At the PBEsol level, LaLuBi2 (space group P4/mmm, No. 123) shows a cell volume per atom of 32.2 Å^3/atom. At the PBEsol level, YIr2B2 (space group Fddd, No. 70) shows an E_form of -0.74 eV/atom. At the PBEsol+DMFT level, YHfNi2 (space group P4/mmm, No. 123) shows a largest long-lived d-shell local moment in the paramagnetic state of 0.060 μ_B, a largest instantaneous d-shell magnetic moment of 1.033 μ_B and a quasiparticle mass enhancement of 1.143. At the LDA (VWN) level, AgMnF3 (space group Pm-3m) (on the lattice of AgZnF3) shows a density of electronic states g(E) within roughly 0.2 eV on either side of the Fermi level of 0.205 states/eV per atom, a DOS spin polarization near EF of 68.19 % and a maximum local spin moment of 4.091 μ_B. At the PBEsol level, Al2NbB4 (space group Immm, No. 71) shows a density of electronic states g(E) within roughly 0.2 eV on either side of the Fermi level of 0.232 states/eV per atom. According to PBEsol, Ba2IrCuO6 (space group I4/m, No. 87) (ε_biax = +3% in the (100) plane, all other strains zero) has a mean nearest-neighbour (NN) spacing of 2.121 Å, a minimum distance from Ba to its nearest neighbors of 2.761 Å and a maximum first-shell bond length around barium of 3.166 Å. According to LDA, Pb2TaO4 (space group I4/mmm) has a theoretical band-gap energy of 0.00 eV. At the r2SCAN+rVV10 level, C4H5BrClN3 (space group P-1, No. 2) (ε_biax = +4.5% in the (001) plane, all other strains zero) shows a theoretical band-gap energy of 2.75 eV. According to PBEsol+U, Au2CdSiSe3Te (space group Cm) (remark: doubtful: the gap is so narrow that the bands may be crossed or inverted) has a theoretical smallest direct gap of 0.023 eV. According to mTASK, CO2 (space group P6222, No. 180) has a theoretical smallest direct gap of 8.584 eV. According to LDA, CrMg6 (space group Fm-3m) (remark: not the ground state; doubtful) has a DOS spin polarization near EF of -38.15 %. According to MACE-MPA-0 (machine-learned potential), SrHfS3 (space group R-3, No. 148) has an E_form of -1.79 eV/atom.